At the ωB97X-D3(BJ) level, the gas-phase reaction Ru(C2H5)Cp(CO)2 + Si(O)(OSiH3)3 → Ru(C2H4)Cp(CO)2 + Si(OH)(OSiH3)3 (second reactant: a molecular model of a non-bridging oxygen, which is an Si-O radical; surface modeled: silica) shows a C-H distance (reacting bond in the first reactant) of 1.10 Å, a C-H Mayer bond order (reacting bond in the first reactant) of 0.97, a Hirshfeld charge on the Ru in the first reactant of 0.33 e and a Hirshfeld charge on the C at the reaction site in the first reactant of -0.14 e.

At the HSE06 level, As on Hf's site in monoclinic HfO2 (P21/c) shows a distance from the As atom to its nearest neighbour, O (charge +1) of 1.80 Å, a displacement of the As atom from the lattice site (charge +1) of 0.25 Å, a distance from the As atom to its nearest neighbour, O (charge -1) of 1.82 Å and a displacement of the As atom from the lattice site (charge -1) of 0.38 Å.

At the r2SCAN+rVV10 level, the reaction HCl(g) → Cl(surface) + 1/2 H2(g) on initially bare Pt(110), after adsorbing 18.4 Cl per nm² (0.87 nm² cell) (remark: this method missed its lab check; a rebuilt layer, which a real surface needn't reach; its electronic state is in doubt; r2SCAN+rVV10's magnetism here may be an artefact) shows a mean reaction energy (from zero up to this coverage) of -0.31 eV.

According to r2SCAN, Mn at the Mo(001)/TiN(001) coincidence interface (one solute atom per 0.79 nm², matched at 8:9 surface cells, rotated by 45°, TiN strained by -0.7% and -0.7%) (remark: this method missed its lab check; an idealized interface, with no sites tried inside the TiN) has a Rice-Wang change in the work of separation per solute atom (negative if embrittling) (solute on the TiN fracture surface) of 2.79 eV and a change in the work of separation per area (solute on the TiN fracture surface) of 0.56 J/m².

At the optB88-vdW//r2SCAN+rVV10 level, acetone adsorbed on bare Cu(111) (0.88 nm² cell) (remark: not checked against measurements) shows a molecular adsorption energy (negative if bound) of -0.50 eV.

According to r2SCAN, a Ga atom (neighbours O at 1.83, 1.84, 1.84 and 1.89 Å; nearest metal Zn at 2.96 Å) in amorphous GaZnO_x (Ga/Zn = 1/5) (defect-free, quenched sample 2) (remark: not checked against measurements; a learned potential made the glass) has an initial-state Ga 1s binding-energy shift (relative to its element's mean in the defect-free film) of -0.21 eV.

According to ωB97M-V//ωB97X-D3(BJ), the gas-phase dissociation SiH(OEt)2⁻ → SiH(OEt) + OEt⁻ (remark: not checked against measurements) has a dissociation energy at 0 K of 2.97 eV.

According to r2SCAN+rVV10, a Sn atom (bonded to 2 O and 2 N) of gaseous bis(1-dimethylamino-2-methyl-2-propoxo)tin (Sn(dmamp)2) (isolated molecule) has a shortest bond length Sn-O of 2.05 Å, a longest bond length Sn-O of 2.06 Å, a shortest bond length Sn-N of 2.52 Å and a longest bond length Sn-N of 2.54 Å.

At the CCSD(T)//ωB97X-D3(BJ) level, the gas-phase silylation reaction SiH2Cl2 + SiHCl3 → SiHCl2SiCl3 + H2 (remark: not checked against measurements) shows an activation enthalpy at 298 K (from separated reactants, singlet path) of 288.4 kJ/mol.

At the LDA level, Nd-substituted polar orthorhombic ZrO2 with Nd on 6.25% of cation sites and 1.56% of the O sites vacant to compensate it ((111) film at 0% biaxial strain, one quasi-random Zr30Nd2O63 cell) (remark: not checked against measurements) shows a lattice constant a of 5.228 Å, a lattice constant b of 5.040 Å and a lattice constant c of 5.075 Å.

According to DD-RSH-CAM, B-site Zn in h-boron nitride (P6_3/mmc, hexagonal) (remark: this method missed its lab check on levels) has an emission width at 300 K (electron capture at charge 0) of 0.72 eV.

At the transition-state theory on r2SCAN+rVV10 level, the reaction SiH2Cl2(g) → SiH2Cl* + Cl* (dissociative adsorption) at two neighbouring atoms of a step's edge (bare Si and bare Si) on H-covered Si(001)-(2×1) with unrebonded SB step edges, apart from the reacting sites (4.73 nm² cell) (remark: this method missed its lab check on barriers; a spin crossing wasn't calculated) shows a log10 of the rate constant of crossing the barrier in s⁻¹ (from the adsorbed state, 800 °C) of 10.5 and a log10 of the rate constant of crossing the barrier in s⁻¹ (from the adsorbed state, 1000 °C) of 10.7.